1. tetragonal Pt4NiPd3Si4 (#121): mBEEF (remark: doubtful: it includes the strain energy of another functional's geometry) energy of mixing from PtNiSi and PtPdSi in the P4/nmm structure 9.713 meV/atom